Computed values

barium indium aluminum oxide (Ba<sub>2</sub>InAlO<sub>5</sub>) [No. 194]; HSE; electronic permittivity 3.35; refractive index 1.83; birefringence 0.004; reflectance below the gap 0.086; electronic polarisability 15.4 Å³ per formula unit